Simulation summary

* gas-phase negative ion formation via e⁻ + CFBr2 → CFBr + Br⁻: PBE0-D3(BJ)//ωB97X-D3(BJ) (remark: not checked against measurements) thermochemical threshold at 0 K -1.08 eV